Calculated properties

Within DFT-LDA, ZrO₂ (polar orthorhombic, No. 29) doped with La and W on 6.25% and 3.12% of the cation sites respectively (fully relaxed, one Zr₂₉La₂WO₆₄ SQS, uniform shift-across (SA) switching path through Pbcm, O passing through the cation planes) (remark: not checked against measurements) is found to have a polarization reversal barrier of 123.4 meV per formula unit, an E_reversed − E_initial (dopants fixed in place) of 1.8 meV per formula unit and a spontaneous polarization P_s (half the switched charge along c) of 66.9 μC/cm². Within r2SCAN meta-GGA, wurtzite AlN with Zn on 12.5% of the cation sites and Ge on 12.5% of the cation sites (stress-free, one quasi-random Al36Zn6Ge6N48 cell, uniform polarization reversal through the layered hexagonal structure) (remark: not checked against measurements) is found to have a polarization reversal barrier of 307.9 meV per formula unit, an E_reversed − E_initial (dopants fixed in place) of -3.6 meV per formula unit and a spontaneous polarization P_s (half the switched charge along c) of 135.3 μC/cm². wz-ZnO with a cation-site Ca concentration of 25% (biaxially strained (-2%) (0001) film, single Zn₃₆Ca₁₂O₄₈ SQS, coherent polarization reversal through the layered hexagonal phase) was studied in r2SCAN+rVV10 (remark: not checked against measurements), where its polarization reversal barrier equals 177.3 meV per formula unit, its E_reversed − E_initial (dopants fixed in place) equals 5.8 meV per formula unit and its spontaneous polarization P_s (half the switched charge along c) equals 80.5 μC/cm². wurtzite GaN with Mg on 8.33% of the cation sites and Zr on 8.33% of the cation sites ((0001) film at -2% biaxial strain, one quasi-random Ga40Mg4Zr4N48 cell, uniform polarization reversal through the layered hexagonal structure) was studied in DFT (PBEsol) (remark: not checked against measurements), where its polarization reversal barrier equals 516.4 meV per formula unit, its E_reversed − E_initial (dopants fixed in place) equals 4.0 meV per formula unit and its spontaneous polarization P_s (half the switched charge along c) equals 135.0 μC/cm². the polar Pca2₁ phase of HfO₂ with 6.25 cat.% Ba and compensating vacancies on 3.12% of O sites ((111) epitaxial film, 0% biaxial strain, alloy modeled by one Hf₃₀Ba₂O₆₂ SQS, polarization reversal of 32 formula units along the lowest path found without constraints) was studied in HSE06 on r2SCAN+rVV10 geometries (remark: not checked against measurements), where its polarization reversal barrier equals 31.3 meV per formula unit. Within r2SCAN+rVV10, polar orthorhombic Hf₀.₅Zr₀.₅O₂ (space group Pca2₁) ((101)-oriented film at +2% epitaxial strain, biaxial, one Hf₁₆Zr₁₆O₆₄ special quasirandom structure, uniform switching through the Pbcm phase, oxygen ions passing through the cation planes) (remark: not checked against measurements) is found to have a polarization reversal barrier of 180.9 meV per formula unit, a spontaneous polarization P_s (half the switched charge along c) of 70.5 μC/cm² and a spontaneous polarization P_s perpendicular to the film plane of 49.8 μC/cm². Within r2SCAN+rVV10, HfO₂ (polar orthorhombic, No. 29) doped with Al and Mo on 12.5% and 6.25% of the cation sites respectively (unstressed, one Hf₂₆Al₄Mo₂O₆₄ SQS, uniform polarization inversion, polar → tetragonal → reversed polar) (remark: not checked against measurements; the path passes a structure below both polar states; the tetragonal structure is distorted) is found to have a polarization reversal barrier of 17.2 meV per formula unit. wz-ZnS with a cation-site Cd concentration of 25% (unstressed, one Zn₃₆Cd₁₂S₄₈ SQS, uniform polarity inversion across the flat-layer hexagonal state) was studied in HSE06 on r2SCAN+rVV10 geometries (remark: not checked against measurements), where its polarization reversal barrier equals 301.2 meV per formula unit. Within r2SCAN+rVV10, HfO₂ (polar orthorhombic, No. 29) doped with Ba and W on 6.25% and 6.25% of the cation sites respectively (fully relaxed, one Hf₂₈Ba₂W₂O₆₄ SQS, uniform shift-across (SA) switching path through Pbcm, O passing through the cation planes) (remark: not checked against measurements) is found to have a polarization reversal barrier of 124.6 meV per formula unit, an E_reversed − E_initial (dopants fixed in place) of 1.9 meV per formula unit and a spontaneous polarization P_s (half the switched charge along c) of 73.9 μC/cm². Within HSE06 on r2SCAN+rVV10 geometries, polar orthorhombic ZrO₂ (space group Pca2₁) ((011) film, equibiaxial strain -2%, lowest known unconstrained path from this search for polarization switching in 32 f.u.) (remark: not checked against measurements; the path passes a structure below both polar states) is found to have a polarization reversal barrier of 24.1 meV per formula unit. Within HSE06 on r2SCAN+rVV10 geometries, Hf₀.₅Zr₀.₅O₂:Ti (Pca2₁, Ti on 12.5% of cation sites) ((001)-oriented film at 0% epitaxial strain, biaxial, one Hf₁₄Zr₁₄Ti₄O₆₄ special quasirandom structure, uniform switching through the Pbcm phase, oxygen ions passing through the cation planes) (remark: not checked against measurements) is found to have a polarization reversal barrier of 151.7 meV per formula unit. wurtzite AlN with 8.33% of the anions replaced by P (stress: 0, cell: Al₄₈P₄N₄₄, polarization reversal path: lowest found without constraints, formula units switched: 48) was studied in r2SCAN meta-GGA (remark: not checked against measurements), where its polarization reversal barrier equals 82.6 meV per formula unit. ZrO₂ (polar orthorhombic, No. 29) doped with Zn and Mo on 6.25% and 6.25% of the cation sites respectively (no applied stress, one quasirandom Zr₂₈Zn₂Mo₂O₆₄ supercell, lowest-energy route found for polarity inversion of 32 f.u., path unconstrained) was studied in r2SCAN meta-GGA (remark: not checked against measurements; the saddle is unconfirmed; its saddle is one of uniform reversal), where its polarization reversal barrier equals 3.1 meV per formula unit. Within DFT-LDA, anion-doped polar o-Hf₀.₅Zr₀.₅O₂ with 3.12% of the anion sites occupied by N and 1.56% of the O sites vacant as charge compensation ((111) film, +2% biaxial strain, Hf₁₆Zr₁₆O₆₁N₂ SQS cell, homogeneous polarization switching via the tetragonal phase) (remark: not checked against measurements) is found to have a polarization reversal barrier of 36.0 meV per formula unit, an E_reversed − E_initial (dopants fixed in place) of -3.6 meV per formula unit and a spontaneous polarization P_s (half the switched charge along c) of 47.3 μC/cm². the polar Pca2₁ phase of ZrO₂ with 12.5 cat.% Sc and compensating vacancies on 3.12% of O sites ((001) epitaxial film, -2% biaxial strain, alloy modeled by one Zr₂₈Sc₄O₆₂ SQS, polarization reversal of 32 formula units along the lowest path found without constraints) was studied in r2SCAN+rVV10 (remark: not checked against measurements; the polar phase is strongly distorted; the path passes a structure below both polar states; its saddle is one of uniform reversal), where its polarization reversal barrier equals 7.6 meV per formula unit. polar orthorhombic (Pca21) Hf0.5Zr0.5O2 with Ba on 3.12% of the cation sites and compensating vacancies on 1.56% of the O sites ((001) film at +3% biaxial strain, one quasi-random Zr16Hf15BaO63 cell, uniform polarization reversal with oxygen crossing the cation planes, through Pbcm) was studied in r2SCAN+rVV10 (remark: not checked against measurements), where its polarization reversal barrier equals 156.7 meV per formula unit, its E_reversed − E_initial (dopants fixed in place) equals 1.4 meV per formula unit and its spontaneous polarization P_s (half the switched charge along c) equals 71.5 μC/cm². the polar Pca2₁ phase of ZrO₂ with 3.12 cat.% Be and compensating vacancies on 1.56% of O sites ((001)-oriented film at +2% epitaxial strain, biaxial, one Zr₃₁BeO₆₃ special quasirandom structure, uniform switching through the Pbcm phase, oxygen ions passing through the cation planes) was studied in r2SCAN meta-GGA (remark: not checked against measurements), where its polarization reversal barrier equals 164.5 meV per formula unit, its E_reversed − E_initial (dopants fixed in place) equals 18.4 meV per formula unit and its spontaneous polarization P_s (half the switched charge along c) equals 76.8 μC/cm². HfO₂ (polar orthorhombic, No. 29) doped with Al and Ta on 6.25% and 6.25% of the cation sites respectively ((001)-oriented film at -2% epitaxial strain, biaxial, one Hf₂₈Al₂Ta₂O₆₄ special quasirandom structure, uniform switching through the Pbcm phase, oxygen ions passing through the cation planes) was studied in DFT (PBEsol) (remark: not checked against measurements), where its polarization reversal barrier equals 140.9 meV per formula unit, its E_reversed − E_initial (dopants fixed in place) equals 1.0 meV per formula unit and its spontaneous polarization P_s (half the switched charge along c) equals 71.1 μC/cm². Within DFT (PBEsol), Zn₀.₆₇Mg₀.₃₃O (wurtzite), Al content 8.33% of cation sites, compensating cation vacancies 4.17% of cation sites (no applied stress, one quasirandom Zn₂₆Mg₁₆Al₄O₄₈ supercell, lowest-energy route found for polarity inversion of 48 f.u., path unconstrained) (remark: not checked against measurements) is found to have a polarization reversal barrier of 17.1 meV per formula unit. polar orthorhombic (Pca21) ZrO2 with Y on 3.12% of the cation sites and H on 1.56% of the anion sites (stress-free, one quasi-random Zr31YO63H cell, uniform polarization reversal with the polar and spacer layers swapping roles) was studied in DFT-LDA (remark: not checked against measurements), where its polarization reversal barrier equals 42.3 meV per formula unit, its E_reversed − E_initial (dopants fixed in place) equals 11.5 meV per formula unit and its spontaneous polarization P_s (half the switched charge along c) equals 54.9 μC/cm². (Li, Hf)-codoped w-GaN with Li on 2.08% and Hf on 4.17% of cation sites (no applied stress, one quasirandom Ga₄₅Hf₂LiN₄₈ supercell, lowest-energy route found for polarity inversion of 48 f.u., path unconstrained) was studied in DFT (PBEsol) (remark: not checked against measurements), where its polarization reversal barrier equals 104.0 meV per formula unit. wz-ZnO with a cation-site Cd concentration of 25% (biaxially strained (+2%) (0001) film, single Zn₃₆Cd₁₂O₄₈ SQS, coherent polarization reversal through the layered hexagonal phase) was studied in HSE06 on r2SCAN+rVV10 geometries (remark: not checked against measurements), where its polarization reversal barrier equals 174.4 meV per formula unit. the polar Pca2₁ phase of HfO₂ with 3.12 cat.% Be and compensating vacancies on 1.56% of O sites ((001) layer under equibiaxial strain of 0%, one Hf₃₁BeO₆₃ special quasi-random cell, domain-wall-free switching with interchange of spacer and polar sublayers) was studied in DFT (PBEsol) (remark: not checked against measurements), where its polarization reversal barrier equals 47.4 meV per formula unit, its E_reversed − E_initial (dopants fixed in place) equals -2.4 meV per formula unit and its spontaneous polarization P_s (half the switched charge along c) equals 47.6 μC/cm². Within r2SCAN meta-GGA, wz-AlN with O impurities on 6.25% of anion lattice sites, compensated by vacancies on 2.08% of cation lattice sites ((0001) film at -3% biaxial strain, Al47N45O3 cell, uniform polarization reversal through the layered hexagonal structure) (remark: not checked against measurements) is found to have a polarization reversal barrier of 655.2 meV per formula unit and an E_reversed − E_initial (dopants fixed in place) of 0.0 meV per formula unit. Within r2SCAN meta-GGA, (In, Gd)-codoped w-AlN with In on 8.33% and Gd on 8.33% of cation sites (unstressed, one Al₄₀In₄Gd₄N₄₈ SQS, uniform polarity inversion across the flat-layer hexagonal state) (remark: not checked against measurements) is found to have a polarization reversal barrier of 288.1 meV per formula unit, an E_reversed − E_initial (dopants fixed in place) of 4.2 meV per formula unit and a spontaneous polarization P_s (half the switched charge along c) of 125.4 μC/cm². Within HSE06 on r2SCAN+rVV10 geometries, polar orthorhombic (Pca21) HfO2 with Na on 6.25% of the cation sites and compensating vacancies on 4.69% of the O sites (stress-free, one quasi-random Hf30Na2O61 cell, uniform polarization reversal with oxygen crossing the cation planes, through Pbcm) (remark: not checked against measurements) is found to have a polarization reversal barrier of 199.8 meV per formula unit. AlN (wurtzite), Zr content 6.25% of cation sites, compensating cation vacancies 2.08% of cation sites ((0001) epitaxial film, -1% biaxial strain, alloy modeled by one Al₄₄Zr₃N₄₈ SQS, polarization reversal of 48 formula units along the lowest path found without constraints) was studied in HSE06 on r2SCAN+rVV10 geometries (remark: not checked against measurements), where its polarization reversal barrier equals 72.8 meV per formula unit. ZnO (wurtzite), Ge content 2.08% of cation sites, compensating cation vacancies 2.08% of cation sites (unstressed, one Zn₄₆GeO₄₈ SQS, uniform polarity inversion across the flat-layer hexagonal state) was studied in HSE06 on r2SCAN+rVV10 geometries (remark: not checked against measurements), where its polarization reversal barrier equals 115.7 meV per formula unit. Zn₀.₆₇Mg₀.₃₃O (wurtzite), La content 4.17% of cation sites, compensating cation vacancies 2.08% of cation sites (unstressed, one Zn₂₉Mg₁₆La₂O₄₈ SQS, uniform polarity inversion across the flat-layer hexagonal state) was studied in HSE06 on r2SCAN+rVV10 geometries (remark: not checked against measurements), where its polarization reversal barrier equals 54.8 meV per formula unit. Within HSE06 on r2SCAN+rVV10 geometries, polar orthorhombic (Pca21) ZrO2 with Mg on 6.25% of the cation sites and compensating vacancies on 3.12% of the O sites ((001) film at +2% biaxial strain, one quasi-random Zr30Mg2O62 cell, uniform polarization reversal through the tetragonal structure) (remark: not checked against measurements; the tetragonal structure is distorted) is found to have a polarization reversal barrier of 15.9 meV per formula unit. polar orthorhombic (Pca21) Hf0.5Zr0.5O2 with Y on 6.25% of the cation sites and Ta on 6.25% of the cation sites ((001) film at -2% biaxial strain, one quasi-random Hf14Zr14Y2Ta2O64 cell, uniform polarization reversal with the polar and spacer layers swapping roles) was studied in DFT (PBEsol) (remark: not checked against measurements), where its polarization reversal barrier equals 52.1 meV per formula unit, its E_reversed − E_initial (dopants fixed in place) equals -2.3 meV per formula unit and its spontaneous polarization P_s (half the switched charge along c) equals 59.8 μC/cm². Within HSE06 on r2SCAN+rVV10 geometries, wurtzite Al0.75Sc0.25N with Zr on 6.25% of the cation sites and compensating vacancies on 2.08% of the cation sites ((0001) film at 0% biaxial strain, one quasi-random Al32Sc12Zr3N48 cell, uniform polarization reversal through the layered hexagonal structure) (remark: not checked against measurements) is found to have a polarization reversal barrier of 198.9 meV per formula unit.